{"compound": "O1 Zr3", "space_group": "P6_222", "method": "revTPSS", "density ρ [g/cm3]": 6.78, "density of states at the Fermi level [per eV per atom]": 0.64}
{"compound": "Mg2 N4 Ti5", "space_group": "P-3m1", "method": "DFT-r2SCAN", "density ρ [g/cm3]": 4.22, "energy above the convex hull of competing phases [meV/atom]": 54, "cohesive energy Ec [eV atom⁻¹]": 5.61, "density of states at the Fermi level [per eV per atom]": 0.55}
{"compound": "La6 Os3 Ru13 Th2", "space_group": "R-3m", "method": "DFT-r2SCAN", "density ρ [g/cm3]": 11.62, "energy above the convex hull of competing phases [meV/atom]": 39, "cohesive energy Ec [eV atom⁻¹]": 6.08, "density of states at the Fermi level [per eV per atom]": 0.81}
{"compound": "As7 Ba7 Cu4 K1 O32 S1", "space_group": "Pm", "method": "r2SCAN+U", "density ρ [g/cm3]": 4.33, "energy above the convex hull of competing phases [meV/atom]": 18}
{"compound": "NbV2O6", "space_group": "P21", "method": "DFT-r2SCAN", "density ρ [g/cm3]": 5.08, "energy above the convex hull of competing phases [meV/atom]": -18, "cohesive energy Ec [eV atom⁻¹]": 6.42, "density of states at the Fermi level [per eV per atom]": 0.04}
{"compound": "Ba12Ni2Bi5Te", "space_group": "Pm", "method": "r2SCAN+rVV10", "density ρ [g/cm3]": 6.07, "energy above the convex hull of competing phases [meV/atom]": 89, "cohesive energy Ec [eV atom⁻¹]": 3.48, "density of states at the Fermi level [per eV per atom]": 0.42}
{"compound": "Re1 Sc17 Zr18", "space_group": "C2", "method": "DFT-PBEsol", "density ρ [g/cm3]": 5.34, "energy above the convex hull of competing phases [meV/atom]": 57, "density of states at the Fermi level [per eV per atom]": 1.33}
{"compound": "Ge1 S4 Th1", "space_group": "I4_1/a", "method": "r2SCAN+rVV10", "density ρ [g/cm3]": 5.36, "energy above the convex hull of competing phases [meV/atom]": 93, "cohesive energy Ec [eV atom⁻¹]": 5.06}
{"compound": "Ba1 Bi1 Ge1 I1 Mg3", "space_group": "P-3m1", "method": "r2SCAN+rVV10", "density ρ [g/cm3]": 4.65, "energy above the convex hull of competing phases [meV/atom]": 56, "cohesive energy Ec [eV atom⁻¹]": 3.07}
{"compound": "Mo3Ge2Si4", "space_group": "P4/nmm", "method": "DFT-r2SCAN", "density ρ [g/cm3]": 6.82, "energy above the convex hull of competing phases [meV/atom]": 30, "cohesive energy Ec [eV atom⁻¹]": 5.15, "density of states at the Fermi level [per eV per atom]": 0.12}
{"compound": "Ni2 O8 Si2 Ti1", "space_group": "P-1", "method": "r2SCAN+U", "density ρ [g/cm3]": 4.16}
{"compound": "Ba3 Se2 Si1 Te3", "space_group": "Pccn", "method": "SCAN", "density ρ [g/cm3]": 5.11}
{"compound": "Ge2 Mg1 Se2 Si6", "space_group": "P-3m1", "method": "r2SCAN+rVV10", "density ρ [g/cm3]": 3.50, "energy above the convex hull of competing phases [meV/atom]": 25, "cohesive energy Ec [eV atom⁻¹]": 4.34}
{"compound": "W3Te3Se", "space_group": "R-3", "method": "r2SCAN+rVV10", "density ρ [g/cm3]": 9.65, "energy above the convex hull of competing phases [meV/atom]": 79, "cohesive energy Ec [eV atom⁻¹]": 5.18, "density of states at the Fermi level [per eV per atom]": 0.44}
{"compound": "Te20 Tm13", "space_group": "P2/m", "method": "DFT-r2SCAN", "density ρ [g/cm3]": 7.03, "energy above the convex hull of competing phases [meV/atom]": 23, "density of states at the Fermi level [per eV per atom]": 0.20}
{"compound": "Ba1 Hg1 Ni2 Pt6 Si8", "space_group": "P1", "method": "DFT-PBEsol", "density ρ [g/cm3]": 9.99, "energy above the convex hull of competing phases [meV/atom]": 72, "density of states at the Fermi level [per eV per atom]": 0.19}
{"compound": "Cu1 Gd15 O40 Si8", "space_group": "P1", "method": "DFT-r2SCAN", "density ρ [g/cm3]": 6.65, "energy above the convex hull of competing phases [meV/atom]": 27, "cohesive energy Ec [eV atom⁻¹]": 6.78}
{"compound": "Cs1 Ga3 Te4", "space_group": "Cmmm", "method": "r2SCAN+rVV10", "density ρ [g/cm3]": 5.17, "energy above the convex hull of competing phases [meV/atom]": 59, "cohesive energy Ec [eV atom⁻¹]": 3.08}
{"compound": "B2 Ga1 Mo2", "space_group": "I-4m2", "method": "DFT-r2SCAN", "density ρ [g/cm3]": 8.50, "energy above the convex hull of competing phases [meV/atom]": 41, "cohesive energy Ec [eV atom⁻¹]": 5.68, "density of states at the Fermi level [per eV per atom]": 0.25}
{"compound": "Ni18 Sb17 Si1", "space_group": "Cm", "method": "DFT-r2SCAN", "density ρ [g/cm3]": 8.53, "energy above the convex hull of competing phases [meV/atom]": 84, "cohesive energy Ec [eV atom⁻¹]": 3.85, "density of states at the Fermi level [per eV per atom]": 0.48}
{"compound": "Al2 La8 N5 Sr1 Th1", "space_group": "P4/mmm", "method": "DFT-r2SCAN", "density ρ [g/cm3]": 6.32, "cohesive energy Ec [eV atom⁻¹]": 5.15, "density of states at the Fermi level [per eV per atom]": 0.521}
{"compound": "Ti3VC3N", "space_group": "I4132", "method": "DFT-r2SCAN", "density ρ [g/cm3]": 5.27, "energy above the convex hull of competing phases [meV/atom]": 19, "cohesive energy Ec [eV atom⁻¹]": 6.93, "density of states at the Fermi level [per eV per atom]": 0.30}
{"compound": "O8 Te1 W1 Zr1", "space_group": "P2", "method": "DFT-r2SCAN", "density ρ [g/cm3]": 6.19, "energy above the convex hull of competing phases [meV/atom]": 30, "cohesive energy Ec [eV atom⁻¹]": 5.70}
{"compound": "C3 N7 Sr1 Y1 Zr8", "space_group": "P2/m", "method": "DFT-PBEsol", "density ρ [g/cm3]": 6.78, "energy above the convex hull of competing phases [meV/atom]": 25, "density of states at the Fermi level [per eV per atom]": 0.22}